DFT results

Compound  Space group  System  Theory  Result
Ba2LaNbO6  I4/m  +1.6% uniaxial strain along [100]  r2SCAN+rVV10  elastic strain energy 1.631 meV atom⁻¹; uniaxial stress σ (positive in tension) 2.045 GPa
CaGa2PdSn  No. 107  at the lattice parameters of CaPdGa2Ge  r2SCAN  calculated electronic band gap 0.00 eV
Rb2Ca2SbBi  P4mm  -  r2SCAN+D4  calculated direct gap Eg,dir 1.822 eV
La2Mn2O3Te2  No. 139  biaxial ε∥ = -0.8%, (100) plane  HSE06  calculated electronic band gap 2.24 eV
H4PtSr2  No. 139  -  PET-OMAD-S (machine-learned potential)  lowest zone-center optical phonon frequency (negative if imaginary) 84.07 cm-1
B2Cr2In  No. 65  under uniaxial strain of +1.5% in the [010] direction  AM05  calculated electronic band gap 0.00 eV
AlLiS2  No. 164  -  AM05  electron band mass 0.43 m₀
ScTe2  No. 12  -  PET-OMat-S (machine-learned potential)  average volume per atom 27.6 Å³/atom
Al3As2Ga3Sb4  No. 156  -  PET-MAD-S 1.6 (machine-learned potential)  heat of formation -0.28 eV atom⁻¹
Na2SrSbF  P4/mmm  -  PBEsol  G_Hill 27.31 GPa; VRH-averaged elastic modulus E 65.67 GPa; elastic stiffness coefficient c11 75.17 GPa; elastic stiffness coefficient c12 21.72 GPa; elastic stiffness coefficient c13 15.28 GPa
TaW2Mo5  I4/mmm  -  r2SCAN  lowest zone-center optical phonon frequency (negative if imaginary) 122.8 cm-1
GeHf2O8Ti  No. 65  -  r2SCAN  heat of formation -3.19 eV atom⁻¹
CaCuO2  No. 65  -  r2SCAN  density of states within about 0.4 eV of the Fermi energy 0.177 states/eV per atom
Br2Cl4KNaTe  No. 5  -  rMS-RPBEl  E_mix (ref. KNaTeBr6 and KNaTeCl6, both P312) 0.657 meV atom⁻¹
S3Se3Sn2Zr  No. 156  +1% (0001) biaxial strain, out-of-plane dimension fixed  rVV10  lowest zone-center optical phonon frequency (negative if imaginary) 19.13 cm-1
CuV3  No. 65  -  MS-B86bl  average volume per atom 12.9 Å³/atom